First-principles data

A Ge–Hf defect pair (Ge_Zr–Hf_Zr) in monoclinic ZrO2 (charge +1, spin 1/2, about C1 symmetry, nucleus: Zr with 7 O at 2.03 to 2.22 Å, 2.22 Å from the atom with the most spin) was studied in PBEsol on HSE06 geometries, where its quadrupole coupling eQVzz/h of ⁹¹Zr equals -36.5 MHz and its net spin on the atom (in its Voronoi cell) equals -0.009 electrons. An In atom (with a share of the trapped electrons; neighbours O at 2.08, 2.28, 2.34 and 2.40 Å; nearest metal Ga at 2.79 Å; 4.92 Å from the defect) at interstitial H (charge -1; as a hydroxyl; nearest metals Ga at 2.3 Å, Ga at 2.6 Å, Zn at 2.6 Å, Ga at 2.7 Å and In at 2.9 Å) in a-InGaZnO (In:Ga:Zn = 3:2:1) was studied in r²SCAN (remark: a learned potential made the glass; it may ionize in a larger cell; metals trap two of the electrons, and in HSE06 such forms are almost never as stable as charge +1), where its gain of s electrons in the atom's sphere (relative to the same atom without the defect) equals 0.19. decomposition of adsorbed Ru(C2H4)Cl(CO)3 to adsorbed RuCl(CO)3 and adsorbed C2H4 on Al/Ru-terminated RuAl(110) was studied in harmonic transition-state theory on optB88-vdW//rev-vdW-DF2 (remark: the same calculation in rev-vdW-DF2 missed its lab check on barriers; no saddle was found on the path), where its log10 of the backward rate constant in s⁻¹ (300 °C, per site at unit coverages) equals 5.2. A Lu–Ti defect pair (Lu_Hf–Ti_Hf) in m-HfO2 (q = +1, S = 1, approximate C1 symmetry) was studied in r2SCAN on HSE06 geometries, where its net spin on all the Hf atoms equals -0.07 electrons, its net spin on all the Lu atoms equals 0.01 electrons, its net spin on all the O atoms equals 2.10 electrons and its net spin on all the Ti atoms equals -0.04 electrons.